DFT results

1. Sb in the Ag matrix at +0.6 GPa and a temperature of 310 °C: PBEsol (remark: positive pressure is hydrostatic tension) Eb(solute–vacancy) 0.219 eV, barrier height of the exchange jump 0.503 eV, relaxation volume V_rel of the solute atom 6.74 Å3